A tantalum substitutional on zirconium (TaZr) (site 1 of 2) in tetragonal Zr3HfO8 in I-42m (site fraction 1/12) was studied in RPBE (remark: doubtful: it includes the strain energy of another functional's geometry), where its substitution energy equals 3.4 eV.
A chlorine substitutional on selenium (ClSe) (site 1 of 2) in γ-InSe (site fraction 1/14) was studied in PET-OMat-S+D3(BJ) (machine-learned potential), where its substitution energy equals -0.4 eV.
Within r2SCAN, a lead substitutional on indium (PbIn) (site 2 of 4) in trigonal AlGa3In4N8 in P3m1 (site fraction 1/12) is found to have a substitution energy of 2.4 eV.
Within PBEsol, a strontium substitutional on barium (SrBa) (site 3 of 3) in 6H-Ta2Ba4O9 in P63/m (site fraction 1/8) is found to have a substitution energy of -0.7 eV.
An aluminum substitutional on beryllium (AlBe) in cubic La3BePS4 in P-43m (site fraction 1/4) was studied in PET-OMat-S (machine-learned potential), where its substitution energy equals 0.3 eV.
Within PBEsol, an arsenic substitutional on silicon (AsSi) (site 3 of 4) in trigonal Ge2Si in P3m1 (site fraction 1/12) is found to have a substitution energy of 0.5 eV.
An indium substitutional on titanium (InTi) (site 2 of 3) in trigonal TiSiC2 in P3m1 (site fraction 1/9) was studied in PW91 (remark: doubtful: it includes the strain energy of another functional's geometry), where its substitution energy equals 3.6 eV.
A niobium substitutional on tungsten (NbW) in rhombohedral WTeO6 in R-3 ((0001) biaxial strain ε_∥ = +1% (ordered-cell indexing), 1 of 4 sublattice sites) was studied in r2SCAN+rVV10 (remark: doubtful: it includes the strain energy of another functional's geometry), where its substitution energy equals -0.1 eV.
Si substituting for Al (next to 6 Al, 2 Cu and 4 Ni) in NiCuAl2 in P2/m (1 in 16) was studied in r2SCAN (remark: doubtful: it includes the strain energy of another functional's geometry), where its substitution energy equals 0.3 eV.
A nitrogen substitutional on carbon (NC) in cubic Ge7C in P-43m (site fraction 1/4) was studied in SevenNet-l3i5 (machine-learned potential), where its substitution energy equals -0.9 eV.
A sulfur substitutional on selenium (SSe) (site 5 of 7) in trigonal W2Ta2Se7Te in P3m1 (site fraction 1/21) was studied in PBE+D3(BJ), where its substitution energy equals -0.5 eV.
Within MACE-MPA-0 (machine-learned potential), an aluminum substitutional on silicon (AlSi) in orthorhombic GeSiO4 in Cmmm (site fraction 1/4) is found to have a substitution energy of 0.2 eV.
A tungsten substitutional on titanium (WTi) (next to 6 Se) in trigonal Ti2SSe3 in P3m1 (site fraction 1/8) was studied in MACE-MPA-0 (machine-learned potential) (remark: doubtful: it includes the strain energy of another functional's geometry), where its substitution energy equals 1.4 eV.
Al substituting for Zn in MgZnSe2 in R3m (1 in 7) was studied in PBE+D3(BJ) (remark: doubtful: it includes the strain energy of another functional's geometry), where its substitution energy equals 0.9 eV.
Within SevenNet-l3i5 (machine-learned potential), an oxygen substitutional on carbon (OC) in trigonal Nb2HfCN2 in P-3m1 (site fraction 1/4) is found to have a substitution energy of -1.5 eV.
An arsenic substitutional on selenium (AsSe) in trigonal ZnCd2SeTe2 in P3m1 (site fraction 1/4) was studied in PET-OMat-S (machine-learned potential), where its substitution energy equals 1.5 eV.